DFT results

(2×2)-O/Ru(0001), 0.25 ML in hcp hollow sites, band of the symmetric C-H stretch of CH3 bonded to C (one mode per cell) at the reacting site after the step ZnEt2 → ZnEt* + Et*, in-plane cell area of 1.0 nm²; PBEsol (remark: the product may have lower forms); average length of the stretching bonds 1.105 angstrom
bixbyite In2O3, Zn replacing In complexed with N replacing O, charge +2, spin 1, on the In site with 6 O at a mean 2.19 Å, about C1 symmetry, nucleus: Zn with 4 O at 1.98 to 2.10 Å and 1 N at 2.21 Å, part of the defect, 2.21 Å from the atom with the most spin; r²SCAN on HSE06 geometries (remark: the isotropic part lacks core polarization); isotropic hyperfine coupling constant of ⁶⁷Zn -1.86 MHz; ⁶⁷Zn anisotropic hyperfine constant b (A∥ = a + 2b) 2.09 MHz
beta-Ga2O3, Mg replacing Ga complexed with Cl replacing O, charge +1, spin 1/2, on the O site with 3 Ga at a mean 1.91 Å and the Ga site with 6 O at a mean 2.00 Å, about C1 symmetry, nucleus: O with 2 Ga at 1.92 to 2.09 Å and 1 Mg at 2.17 Å, with the most spin; PBEsol on HSE06 geometries; ¹⁷O hyperfine coupling (A_xx + A_yy + A_zz)/3 -21.8 MHz; axial component of the ¹⁷O hyperfine tensor, (A∥ − A_iso)/2 -77.5 MHz; electric quadrupole interaction constant eQV_zz/h of O-17 -6.27 MHz; local spin population from Voronoi analysis 0.532 electrons
In1 P1, Bi replacing In, μ_tot(q = +2) = 0 μB, μ_tot(q = +1) = 1 μB; HISS (remark: this method missed its lab check); E(2+/+) - E_VBM 0.46 eV; E_CBM - E(2+/+) 1.27 eV
hydroxylated (101) face of α-cristobalite SiO2 with 4.9 OH nm⁻² present as single silanols, band of the Mo-O stretch of O bonded to Mo (one mode per cell) at the reacting site before the step O-MoOCl3* + NH3 → O-MoOCl2(NH2)* + HCl (earlier: MoOCl4 binds at O-H and loses Cl as HCl), in-plane cell area of 1.6 nm²; PBEsol (remark: not checked against measurements; rough, from few k-points); absolute IR intensity A per cell (E ∥ surface, both directions summed) 78 km/mol
hydroxyl-terminated hexagonal La2O3(0001) with a surface OH density of 10.0 nm⁻², reaction OH* + aniline → NHPh* + H2O (surface group's replacement), A = 1.20 nm² per surface cell; ωB97M-V//r²SCAN+rVV10 (remark: not checked against measurements; the product isn't quite the equation's); energy change on going from the separated reactants to the separated products 0.72 eV; energy change from separated reactants to products still adsorbed on the surface 0.02 eV; E_des of the gaseous product 0.70 eV
Si0.5Ge0.5(100)-(2×1):H, one H per dimer atom, with an Cl areal density of 0.8 nm⁻² replacing H, recoil ejection of Cl from the surface, outermost Cl atom with 1 Cl-Si bond to the surface, recoil along the outward surface normal, 1.22 nm² cell, 0 K; r²SCAN molecular dynamics (remark: not checked against measurements); threshold recoil energy E_th 4.87 eV; E_th(recoil)/E_removal(frozen atoms) 1.17
clean Mo(110) surface, band of the symmetric Mo-C stretch of CH3 bonded to three Mo (one mode per cell) at the reacting site after the step OMe* → O* + CH3* (earlier: OMe is adsorbed alone), in-plane cell area of 1.1 nm²; r²SCAN+rVV10 (remark: the product may have lower forms); average length of the stretching bonds 2.357 angstrom; Cartesian force constant of the bonded pair projected onto the bond axis 3.4 eV/Å²
gas-phase formation of Sn(NH2NH)(CH3)3 and CH4 from Sn(CH3)4 and N2H4 by protonolysis; ωB97M-V//ωB97X-D3(BJ) (remark: this method missed its lab check on activation energies); 298 K activation enthalpy for the singlet channel measured from the separated-reactant asymptote 165.8 kJ mol⁻¹
amorphous multicomponent oxide with In, Ga and Zn cations in a mole ratio of 5:1:3, Ga atom (neighbours O at 1.81, 1.87, 1.87, 2.01 and 2.20 Å; nearest metal Zn at 2.82 Å), melt-quench model no. 6, without defects; HSE06 ΔSCF on r²SCAN geometries (remark: not checked against measurements; a learned potential made the glass); Ga 2p chemical shift in binding energy, referenced to the average of all Ga sites in the defect-free film -0.12 eV
hydrogen-terminated Si(111) surface, reaction GeH3(g) + H* → GeH4(g) (abstraction by a radical) at a surface Si atom, A = 1.15 nm² per surface cell; HSE06-D3(BJ)//r²SCAN+rVV10 (remark: r2SCAN+rVV10 missed its lab check on barriers; a barrierless path may exist); E_a (relative to the adsorbed state) 0.10 eV; apparent barrier referenced to separated reactants -0.22 eV; reverse activation energy from the adsorbed products 0.32 eV; E_a,overall incl. desorption (largest energy increase from any state to a later one) 0.25 eV
the reaction WO2(C2H5)Cl* → WO2Cl* + C2H5* on W(110); harmonic transition-state theory on rev-vdW-DF2 (remark: this method missed its lab check on barriers); log10 of the forward rate constant in s⁻¹ at 200 °C 6.9; log10 of the forward rate constant in s⁻¹ at 300 °C 7.9; log10 of the forward rate constant in s⁻¹ at 400 °C 8.7; common logarithm of the rate constant of the back reaction in s⁻¹ per site, at 300 °C and unit coverages 3.5
N1 Zr1 [Fm-3m], under uniaxial strain perpendicular to (100), in-plane lattice parameters fixed; r2SCAN; minimum eigenvalue of the acoustic tensor at 6% tensile strain 105.5 GPa; minimum eigenvalue of the acoustic tensor at 9% tensile strain 90.1 GPa
Al3 Sc1 [Pm-3m], Sb randomly substituted for Al, 2.9 defects per 100 lattice sites, i.e. 4% of the Al sublattice, static lattice, directionally averaged; LDA + Kubo-Greenwood on PBEsol geometries (remark: the extrapolation to zero broadening is over 20% unsure); residual resistivity ρ_0 9.1 μΩ·cm; residual resistivity per unit defect concentration 3.2 μΩ cm per % of sites
near-interface O vacancy with H incorporated in an amorphous Al2O3/bixbyite In2O3(001) stack, at a depth of 5.2 Å in amorphous Al2O3 from interface 1; r2SCAN (remark: one site in one model; the defect moves or rebonds away from this site; a lower structure may be missing; the passivant doesn't stay bonded at the defect; includes a wider rearrangement of the stack; its depth differs with its charge; not checked against measurements); energy gain on capture of a free H atom (positive if bound) without change of the charge state +2 -0.15 eV
B2 Zr1 [P6/mmm], F_i migration; r²SCAN+rVV10 on rescaled r²SCAN geometries (remark: not checked against measurements); migration barrier for 3D diffusion without ZPE correction 1.59 eV; ZPE-corrected 3D migration barrier (ZPE from r2SCAN) 1.56 eV
cleavage of a bond to I in SiI3N(C(CH3)(NCH3))(CH3)* forming SiI2N(C(CH3)(NCH3))(CH3)* and I* on CoSi2(110) terminated by a mixed Co/Si layer; harmonic transition-state theory on rev-vdW-DF2 (remark: this method missed its lab check on barriers; a lower, chelated state may have been missed; the saddle has no imaginary mode on a rigid slab; DFT didn't follow the whole path); log10 of the forward rate constant in s⁻¹ at 200 °C 12.2; log10 of the forward rate constant in s⁻¹ at 300 °C 12.2; log10 of the forward rate constant in s⁻¹ at 400 °C 12.2
dissociation of adsorbed MoO2Cl2 into adsorbed MoO2Cl and Cl on the Mo-covered, Si-terminated Mo3Si(110) surface (17.7 Mo nm⁻²), in-plane cell area 1.35 nm²; harmonic transition-state theory on RPBE//rev-vdW-DF2 (remark: may be too fast, as any rise to the separated fragments isn't counted); log10 of the reactive sticking probability at 300 °C 0.0
near-interfacial V_O defect containing 2 added F atoms, a-La2O3 on a-SiO2, at a depth of 1.8 Å in amorphous La2O3 from interface 1; r2SCAN (remark: one site in one model; the defect moves or rebonds away from this site; a lower structure may be missing; includes a wider rearrangement of the stack; not checked against measurements); binding energy of 2 F relative to free atoms (positive = bound), in charge state +2 before and after 9.08 eV; total energy gain from adding 2 free F atoms, with the Fermi level at the top of the valence band of amorphous La2O3 9.08 eV; E_B (positive = exothermic binding) from 2 atomic F, midgap E_F in a-La2O3 11.17 eV
Ge4Se3S [P-1], Pt on Ge's site, an ordered alloy, on the 2i site with 1 S + 2 Se neighbours at a mean 2.53 Å; r²SCAN+rVV10 with HSE06 band edges (remark: spin-orbit coupling matters here, and is left out; less sure for a partly filled d or f shell); E(+/0) - E_VBM 0.19 eV; E_CBM - E(+/0) 1.26 eV; E(0/2−) - E_VBM 0.69 eV; E_CBM - E(0/2−) 0.76 eV
amorphous In-Ga oxide (In:Ga = 1:2), O atom (bonded to 3 Ga at 1.82 to 2.04 Å), defect-free, quenched sample 3; HSE06 on r²SCAN geometries (remark: such values missed their lab check; a learned potential made the glass); ¹⁷O quadrupole coupling C_Q (eQV_zz/h) 5.37 MHz
amorphous gallium-zinc oxide (2:1 Ga:Zn), Ga atom (neighbours O at 1.83, 1.84, 1.88 and 1.92 Å; nearest metal Ga at 3.09 Å; 2.63 Å from the defect) at an O vacancy (charge +2; the missing O was bonded to 2 Ga and 1 Zn; nearest metals Ga at 2.3 Å, Ga at 2.5 Å, Ga at 2.6 Å, Zn at 3.1 Å and Ga at 3.4 Å); r2SCAN (remark: such values missed their lab check; a learned potential made the glass); ⁷¹Ga quadrupole coupling constant (C_Q) -18.6 MHz; EFG asymmetry parameter η 0.26
4H-SiC, Ti replacing Si complexed with Be replacing Si, 4H polytype, charge -1, spin 1/2, on the hexagonal site of Si and the quasi-cubic site of Si, about C1 symmetry, nucleus: Ti with 4 C at 1.95 to 2.06 Å, part of the defect, 4.42 Å from the atom with the most spin; r²SCAN on HSE06 geometries (remark: not checked against measurements); ⁴⁷Ti QCC 22.0 MHz
W(CO)6 adsorbed on bare wurtzite ZnO(10-10), coverage 0.75 per nm², intact; r²SCAN+rVV10; net atoms-in-molecules (Bader) charge on the adsorbate -0.04 e; change in vacuum level on adsorption -0.14 eV